First-principles data

Compound, Space group, System, Method, Remark, Result
trigonal Ga4 P1 Sb3, P3m1, -, r2SCAN, -, density of states within about 0.2 eV of the Fermi level 0.035 states/eV per atom
Lu4O, Pm-3m, -, PBEsol, -, density of states within about 0.2 eV of the Fermi level 1.117 states/eV per atom
tetragonal Au1 Nb7, P4/mmm, -, LDA (VWN), -, density of states within about 0.2 eV of the Fermi level 0.911 states/eV per atom
tetragonal B1 Ni2 Rh4 Ti2, I4/mmm, -, r2SCAN, -, density of states within about 0.2 eV of the Fermi level 0.638 states/eV per atom
monoclinic Te4 Ti1 Zr1, C2/m, "+2.4% uniaxial strain along [100], other dimensions held", rVV10, -, "density of states within about 0.2 eV of the Fermi level 0.409 states/eV per atom; energy relative to the unstrained cell 2.189 meV/atom; uniaxial stress, positive in tension 0.908 GPa"
tetragonal Co1 Rh4, I4/m, -, r2SCAN, -, density of states within about 0.2 eV of the Fermi level 1.224 states/eV per atom; spin polarisation near the Fermi level -1.40 %; largest spin moment on one atom 2.243 μB
monoclinic Al1 Bi4 In3, Pm, -, PBEsol, -, density of states within about 0.2 eV of the Fermi level 0.053 states/eV per atom; shear modulus (Hill average) 15.88 GPa; Young's modulus (Hill average) 41.74 GPa; Poisson's ratio (Hill average) 0.314; longitudinal speed of sound in a polycrystal 2.914 km/s; transverse speed of sound in a polycrystal 1.517 km/s
orthorhombic Hf3 Zr1, Cmmm, -, BLYP, -, density of states within about 0.2 eV of the Fermi level 1.597 states/eV per atom; mean Fermi velocity 4.169 10⁵ m/s
tetragonal Al1 Ti1 Zn2, P4/mmm, -, HISS+SOC, -, density of states within about 0.2 eV of the Fermi level 0.285 states/eV per atom; mean Fermi velocity 6.916 10⁵ m/s
tetragonal Cu1 Ni2 Ti1, P4/mmm, -, PBEsol, -, "density of states within about 0.2 eV of the Fermi level 0.386 states/eV per atom; mean Fermi velocity 4.282 10⁵ m/s; Drude plasma energy (mean over directions) 4.168 eV; Drude plasma energy (in the basal plane) 4.665 eV; Drude plasma energy (along c) 2.934 eV; resistivity times mean free path, ρλ (mean over directions) 13.40 10⁻¹⁶ Ω m²"
tetragonal Pd2 Pt1 Sc3, P4/mmm, -, LDA, -, density of states within about 0.2 eV of the Fermi level 0.652 states/eV per atom
trigonal As2 B3 P2 Sb1, P3m1, on the lattice of AlB3P2As2, r2SCAN, -, density of states within about 0.2 eV of the Fermi level 0.320 states/eV per atom
hexagonal Mg1 Pd5, P-62m, on the lattice of Pd5Zn, r2SCAN, doubtful, density of states within about 0.2 eV of the Fermi level 1.091 states/eV per atom
tetragonal Nb1 Sc2 Si2, P4/mbm, -, HSE12, -, density of states within about 0.2 eV of the Fermi level 0.427 states/eV per atom
tetragonal C1 Pb2, I-4m2, -, HSE06, doubtful, density of states within about 0.2 eV of the Fermi level 0.403 states/eV per atom
Zr2RuIn, P4/mmm, on the lattice of Zr2FeIn, HISS, doubtful: it relaxed to a cell whose proportions differ from the given one's by over 8%, density of states within about 0.2 eV of the Fermi level 0.741 states/eV per atom; mean Fermi velocity 3.413 10⁵ m/s